We ran HSE06 on scheelite-type LuAsO₄ and found that its calculated direct gap Eg^dir is 5.91 eV.
We ran r2SCAN on Ga₃O₃(PO₄) (R3m) and found that its calculated direct gap Eg^dir is 4.22 eV.
When PbIn₂S₄ (Fd3̄m) is calculated with HSE06, the calculated direct gap Eg^dir is 2.41 eV.
When K2MnTe2 (Ibam) is calculated with HSE06, the calculated direct gap Eg^dir is 3.42 eV.
We ran HSE06 on CuBr (P4/nmm) and found that its calculated direct gap Eg^dir is 2.61 eV. Measurements on CuBr (F-43m) find a band gap of 3.0 eV.
We ran HSE06 on CsAc2CuTeS3 (Cmcm) and found that its calculated direct gap Eg^dir is 2.57 eV.
We ran HSE06 on Cs₂TlAlF₆ (Fm3̄m) and found that its calculated direct gap Eg^dir is 7.02 eV.
We ran HSE06 on Cd₅Sb₂Br₄ (I4̄) and found that its calculated direct gap Eg^dir is 1.64 eV.